DFT results

Crystal  Theory  Remark  Energy of the proposed path's top above the separately adsorbed reactants [eV]
reaction HfCpCl3* + Si* → HfCpCl2* + SiCl* on Si-terminated HfSi(210) (axes b < c < a)  optB88-vdW//rev-vdW-DF2  the same calculation in rev-vdW-DF2 missed its lab check; no saddle, and the path may rise further  0.78